clean W(110) vs. amorphous SiO2 with 4.1 OH/nm², initial uptake of methoxo(methyl)bis(methylcyclopentadienyl)hafnium after the inhibitor (dimethylamino)trimethylsilane (100 Pa; a full layer wherever it stays), precursor at 10 Pa; transition-state theory on r²SCAN+rVV10 (no better than guessing on published processes) (remark: this method missed its lab check on sticking probabilities; first steps on ideal surfaces, not a film's selectivity; one patch of a glass that a learned potential made; the reference surface relaxed to a lower form; the slab has a lower form; this approach missed its lab check on selectivity; uptake on SiO2 is rough; uptake on W(110) is rough); lg of the substrate-to-substrate uptake rate ratio, W(110) divided by SiO2, T = 150 °C: 28.4; lg of the substrate-to-substrate uptake rate ratio, W(110) divided by SiO2, T = 250 °C: 23.0